1. MnP-type PdSi (Pnma), (100) surface, 5.6 Å film: DFT-PBE density of states N(E) averaged over approximately E_F ± 0.2 eV 0.479 states/eV per atom
2. rock-salt TiN (Fm-3m), (001) surface, 6.4 Å film: DFT-PBE density of states N(E) averaged over approximately E_F ± 0.2 eV 0.406 states/eV per atom
3. Hf5C2N3(100) surface (R-3m), 8.4 Å thick film: DFT-PBE density of states N(E) averaged over approximately E_F ± 0.2 eV 0.454 states/eV per atom
4. MoSiC2 (R3m): DFT-PBE density of states N(E) averaged over approximately E_F ± 0.2 eV 0.397 states/eV per atom, average electron speed at the Fermi level 3.009 10⁵ m/s
5. MgIn2, (010) thin film, ~9 Å slab cut parallel to the {001} planes of the tetragonal parent structure: PBEsol+D3 density of states N(E) averaged over approximately E_F ± 0.2 eV 0.518 states/eV per atom
6. IrWO5(110) surface (Amm2), 5.5 Å thick film: DFT-r2SCAN density of states N(E) averaged over approximately E_F ± 0.2 eV 0.548 states/eV per atom
7. TiSnO4, (010) thin film, film thickness ca. 10 Å, Miller indices {110} in the underlying tetragonal lattice, S substitution at the outermost O positions: DFT-PBE density of states N(E) averaged over approximately E_F ± 0.2 eV 0.126 states/eV per atom
8. Ca2CuO3 (dicalcium cuprate), (001) thin film, film thickness ~12 Å: DFT-PBE (remark: doubtful) density of states N(E) averaged over approximately E_F ± 0.2 eV 0.121 states/eV per atom